cobalt disilicide (space group Fm-3m), fluorite-type structure, in uniaxial strain normal to (100), lateral lattice held by RPBE (remark: past the first instability in r2SCAN) → true stress at 27% tensile strain 27.0 GPa, true stress at 30% tensile strain 28.2 GPa, true stress at 33% tensile strain 29.2 GPa, true stress at 36% tensile strain 30.2 GPa, true stress at 39% tensile strain 30.8 GPa, true stress at 42% tensile strain 31.3 GPa